r²SCAN gives a Ga atom (with a share of the trapped electrons; neighbours O at 1.83, 1.92 and 1.98 Å; nearest metal Ga at 2.47 Å; 1.69 Å from the defect) at an O vacancy (charge 0; the missing O was bonded to 2 Ga; nearest metals Ga at 1.6 Å, Ga at 1.7 Å, Ga at 2.6 Å, In at 3.3 Å and In at 3.5 Å) in amorphous InGaO_x (In/Ga = 1/2) (remark: not checked against measurements; a learned potential made the glass; with the core hole its sign may differ) a Ga 1s XPS binding energy shift (initial-state approximation) referenced to the mean of all Ga sites in the defect-free film of 0.26 eV and a defect-induced initial-state shift in the Ga 1s binding energy of the same atom of 0.12 eV. r²SCAN predicts that a Ga atom (bonded to 4 O; 3.75 Å from the defect) at an O vacancy (charge 0; the missing O was bonded to 3 Ga; nearest metals Ga at 1.6 Å, Ga at 1.6 Å, Ga at 2.9 Å, Zn at 3.7 Å and Ga at 3.7 Å) in amorphous GaZnO_x (Ga/Zn = 5/1) (remark: not checked against measurements; a learned potential made the glass; with the core hole its sign may differ) has a Ga 1s XPS binding energy shift (initial-state approximation) referenced to the mean of all Ga sites in the defect-free film of -0.14 eV and a defect-induced initial-state shift in the Ga 1s binding energy of the same atom of 0.01 eV. r²SCAN gives a Ga atom (bonded to 4 O; 2.60 Å from the defect) at interstitial H (charge -1; as a hydroxyl; nearest metals Zn at 2.4 Å, Ga at 2.5 Å, Ga at 2.6 Å, Zn at 2.6 Å and Ga at 2.9 Å) in amorphous GaZnO_x (Ga/Zn = 1/1) (remark: not checked against measurements; a learned potential made the glass; metals trap two of the electrons; without the cell's charged background, about 0.2 eV higher per unit of positive charge; with the core hole its sign may differ) a Ga 1s XPS binding energy shift (initial-state approximation) referenced to the mean of all Ga sites in the defect-free film of 0.01 eV and a defect-induced initial-state shift in the Ga 1s binding energy of the same atom of 0.02 eV. r²SCAN predicts that a Ga atom (bonded to 4 O; 2.41 Å from the defect) at interstitial H (charge -1; as H on metal; nearest metals Ga at 1.5 Å, Ga at 2.4 Å, Ga at 3.1 Å, Ga at 3.2 Å and Ga at 3.3 Å) in amorphous Ga2O3 (remark: not checked against measurements; a learned potential made the glass; usually not the lowest form at this charge; without the cell's charged background, about 0.2 eV higher per unit of positive charge; with the core hole its sign may differ) has a Ga 1s XPS binding energy shift (initial-state approximation) referenced to the mean of all Ga sites in the defect-free film of -0.20 eV and a defect-induced initial-state shift in the Ga 1s binding energy of the same atom of -0.58 eV. r²SCAN gives a Ga atom (bonded to 4 O; to 5 O without the defect; 2.36 Å from the defect) at an O vacancy (charge +2; the missing O was bonded to 3 Ga and 1 Zn; nearest metals Ga at 2.4 Å, Ga at 2.4 Å, Ga at 2.5 Å, Zn at 2.7 Å and Zn at 3.0 Å) in amorphous Ga-Zn oxide (Ga:Zn = 2:1) (remark: not checked against measurements; a learned potential made the glass; includes a lasting rearrangement of the glass; without the cell's charged background, about 0.2 eV higher per unit of positive charge; with the core hole its sign may differ) a Ga 1s XPS binding energy shift (initial-state approximation) referenced to the mean of all Ga sites in the defect-free film of 0.39 eV and a defect-induced initial-state shift in the Ga 1s binding energy of the same atom of 0.22 eV. r²SCAN predicts that a Ga atom (bonded to 4 O; 3.86 Å from the defect) at an O vacancy holding one H (charge +1; as H on metal; the missing O was bonded to 3 Ga; nearest metals Ga at 1.5 Å, Ga at 1.9 Å, Ga at 3.4 Å, Ga at 3.6 Å and Ga at 3.6 Å) in amorphous InGaO_x (In/Ga = 1/5) (remark: not checked against measurements; a learned potential made the glass; includes a lasting rearrangement of the glass; without the cell's charged background, about 0.2 eV higher per unit of positive charge; with the core hole its sign may differ) has a Ga 1s XPS binding energy shift (initial-state approximation) referenced to the mean of all Ga sites in the defect-free film of 0.54 eV and a defect-induced initial-state shift in the Ga 1s binding energy of the same atom of 0.45 eV. r²SCAN predicts that a Ga atom (bonded to 5 O; 3.65 Å from the defect) at an O vacancy with one H 2.0 Å away (charge -1; as H on metal; the missing O was bonded to 1 In and 2 Ga; the metals nearest to the vacant site are Ga at 1.5 Å, In at 1.6 Å, Ga at 2.3 Å, Ga at 3.3 Å and Zn at 3.6 Å) in amorphous In-Ga-Zn oxide (In:Ga:Zn = 1:4:1) (remark: not checked against measurements; a learned potential made the glass; metals trap two of the electrons, and in HSE06 such forms are almost never as stable as charge +1; without the cell's charged background, about 0.2 eV higher per unit of positive charge; with the core hole its sign may differ) has a Ga 1s XPS binding energy shift (initial-state approximation) referenced to the mean of all Ga sites in the defect-free film of 0.60 eV and a defect-induced initial-state shift in the Ga 1s binding energy of the same atom of 0.02 eV. r²SCAN predicts that a Ga atom (bonded to 4 O; to 5 O without the defect; 2.42 Å from the defect) at an O vacancy (charge +2; the missing O was bonded to 3 In and 1 Ga; nearest metals In at 2.3 Å, In at 2.4 Å, Ga at 2.4 Å, In at 2.5 Å and Ga at 3.7 Å) in non-crystalline In–Ga–Zn oxide with [In]:[Ga]:[Zn] = 3:2:1 (remark: not checked against measurements; a learned potential made the glass; without the cell's charged background, about 0.2 eV higher per unit of positive charge; with the core hole its sign may differ) has a Ga 1s XPS binding energy shift (initial-state approximation) referenced to the mean of all Ga sites in the defect-free film of 0.02 eV and a defect-induced initial-state shift in the Ga 1s binding energy of the same atom of 0.04 eV. r²SCAN gives a Ga atom (bonded to 4 O; to 5 O without the defect; 2.43 Å from the defect) at an O vacancy (charge +2; the missing O was bonded to 2 Ga and 1 Zn; nearest metals Zn at 2.1 Å, Ga at 2.4 Å, Zn at 2.9 Å, Ga at 2.9 Å and In at 3.1 Å) in amorphous InGaZnO4 (remark: not checked against measurements; a learned potential made the glass; without the cell's charged background, about 0.2 eV higher per unit of positive charge; with the core hole its sign may differ) a Ga 1s XPS binding energy shift (initial-state approximation) referenced to the mean of all Ga sites in the defect-free film of 0.24 eV and a defect-induced initial-state shift in the Ga 1s binding energy of the same atom of 0.14 eV. r²SCAN predicts that a Ga atom (bonded to 5 O; to 4 O without the defect; 3.71 Å from the defect) at an O vacancy (charge +2; the missing O was bonded to 2 In, 1 Ga and 1 Zn; nearest metals In at 2.3 Å, Zn at 2.3 Å, In at 2.9 Å, Ga at 2.9 Å and Ga at 3.4 Å) in non-crystalline In–Ga–Zn oxide with [In]:[Ga]:[Zn] = 2:3:1 (remark: not checked against measurements; a learned potential made the glass; without the cell's charged background, about 0.2 eV higher per unit of positive charge; with the core hole its sign may differ) has a Ga 1s XPS binding energy shift (initial-state approximation) referenced to the mean of all Ga sites in the defect-free film of -0.10 eV and a defect-induced initial-state shift in the Ga 1s binding energy of the same atom of -0.12 eV. r²SCAN gives a Ga atom (with a share of the trapped electrons; neighbours O at 1.90, 1.93, 2.12 and 2.31 Å; nearest metal Ga at 2.70 Å; 1.53 Å from the defect) at an O vacancy (charge 0; the missing O was bonded to 1 In and 2 Ga; nearest metals Ga at 1.5 Å, Ga at 1.6 Å, In at 2.3 Å, Zn at 2.9 Å and Zn at 2.9 Å) in non-crystalline In–Ga–Zn oxide with [In]:[Ga]:[Zn] = 1:2:1 (remark: not checked against measurements; a learned potential made the glass; with the core hole its sign may differ) a Ga 1s XPS binding energy shift (initial-state approximation) referenced to the mean of all Ga sites in the defect-free film of 0.27 eV and a defect-induced initial-state shift in the Ga 1s binding energy of the same atom of 0.17 eV. r²SCAN gives a Ga atom (with a share of the trapped electrons; neighbours O at 1.84, 1.90 and 2.02 Å; nearest metal Zn at 2.50 Å; 1.49 Å from the defect) at an O vacancy (charge 0; the missing O was bonded to 1 In, 1 Ga and 2 Zn; nearest metals Ga at 1.5 Å, Zn at 1.7 Å, Zn at 2.1 Å, In at 2.4 Å and Zn at 3.4 Å) in amorphous In-Ga-Zn oxide (In:Ga:Zn = 4:2:3) (remark: not checked against measurements; a learned potential made the glass; with the core hole its sign may differ) a Ga 1s XPS binding energy shift (initial-state approximation) referenced to the mean of all Ga sites in the defect-free film of 0.13 eV and a defect-induced initial-state shift in the Ga 1s binding energy of the same atom of 0.17 eV.